Computed values

[r2SCAN] Ga-Zn-O in the amorphous phase (Ga:Zn at. ratio 1:2), Zn atom (bonded to 5 O; 3.87 Å from the defect) at an O vacancy (charge +2; the missing O was bonded to 1 Ga and 3 Zn; nearest metals Zn at 2.1 Å, Zn at 2.3 Å, Zn at 2.5 Å, Ga at 3.1 Å and Zn at 3.3 Å) (remark: such values missed their lab check; a learned potential made the glass; includes a lasting rearrangement of the glass; the sign means little, as η is near 1): zinc-67 quadrupolar coupling C_Q = -23.4 MHz, quadrupolar asymmetry parameter η_Q = 0.94
[r2SCAN] Ga-Zn-O in the amorphous phase (Ga:Zn at. ratio 1:5), Zn atom (bonded to 3 O; to 4 O without the defect; 3.58 Å from the defect) at an O vacancy holding one H (charge -1; as H on metal; the missing O was bonded to 1 Ga and 3 Zn; nearest metals Zn at 1.6 Å, Zn at 2.2 Å, Zn at 2.2 Å, Ga at 2.3 Å and Zn at 3.3 Å) (remark: such values missed their lab check; a learned potential made the glass; it may ionize in a larger cell; metals trap two of the electrons, and in HSE06 such forms are almost never as stable as charge +1): zinc-67 quadrupolar coupling C_Q = 19.0 MHz, quadrupolar asymmetry parameter η_Q = 0.43